{"compound": "Mg2STe", "space_group": "R3m", "method": "hybrid DFT (HSE06)", "volume [Å3/atom]": 28}
{"compound": "AgBi3S6", "space_group": "P-1", "system": "uniaxial strain ε = -1.6% along [010]", "method": "optPBE-vdW", "volume [Å3/atom]": 25}
{"compound": "Sr2Sc", "space_group": "R-3m", "method": "r2SCAN+SOC", "volume [Å3/atom]": 42}
{"compound": "ZrTiVO", "space_group": "Immm", "method": "DFT (LDA)", "volume [Å3/atom]": 13}